We ran DFT-r2SCAN on interstitial H near the interface of Hf0.5Zr0.5O2/SiO2 on Si(001) (4.8 Å into the amorphous Hf0.5Zr0.5O2 from interface 2, the first interface of SiO2 with Hf0.5Zr0.5O2, bonded to 1 O at charge +1, bonded to 1 Hf + 2 Zr at charge -1) (remark: one site in one model; one charge is only metastable; the same calculation in HSE06 missed its lab check) and found that its +1/-1 CTL with respect to the VBM of Si is -0.05 eV. We ran DFT-r2SCAN on interstitial H near the interface of SiO2 on Si(110) (7.5 Å into the Si from interface 2, bonded to 2 Si at charge +1, bonded to 1 Si at charge -1) (remark: one site in one model; the same calculation in HSE06 missed its lab check) and found that its +1/-1 CTL with respect to the VBM of Si is 0.56 eV. We ran HISS on interstitial hydrogen near the interface between Si4O5N2 and Si(001) (4.3 Å deep in the amorphous Si4O5N2 measured from interface #1, number of bonds: 1 to N for charge +1 e, 1 to Si for charge -1 e) (remark: one site in one model; one charge is only metastable; the same calculation in HSE06 missed its lab check) and found that its +1/0 CTL with respect to the VBM of Si is 1.87 eV and its 0/-1 CTL with respect to the VBM of Si is -0.21 eV. We ran DFT-HSE06 on a Si dangling bond (backed by three Si) near the interface of HfO2/SiO2 on Si(001) (model 2) (0.6 Å into the Si from interface 4, the lower (001) face of Si against SiO2) (remark: one site in one model; this method failed its lab check) and found that its 0/-1 CTL with respect to the VBM of Si is 0.83 eV, its (0/-1) charge transition level below the CBM of Si is 0.30 eV, its E(0/-1) − EV, with EV of amorphous HfO2 is 3.56 eV, its depth of the (0/-1) defect level below the conduction band edge of amorphous HfO2 is 1.99 eV, its E(0/-1) − EV, with EV of amorphous SiO2 is 4.54 eV and its depth of the (0/-1) defect level below the conduction band edge of amorphous SiO2 is 2.93 eV. We ran HISS on an O vacancy near the interface of HfO2 on Si(001) (6.6 Å into the amorphous HfO2 from interface 2, the lower (001) face of Si against HfO2, at a site bonded to 3 Hf) (remark: one site in one model; one charge is only metastable; a lower structure may be missing; the same calculation in HSE06 missed its lab check) and found that its +2/+1 CTL with respect to the VBM of Si is 1.56 eV and its +2/0 CTL with respect to the VBM of Si is 1.44 eV. When a Si vacancy with added 2 H near the interface of Si3N4 on Si(001) (3.8 Å into the Si from interface 1) is calculated with DFT-r2SCAN (remark: one site in one model; one charge is only metastable; the same calculation in HSE06 missed its lab check), the +2/+1 CTL with respect to the VBM of Si is -0.12 eV and the -1/-2 CTL with respect to the VBM of Si is 1.06 eV.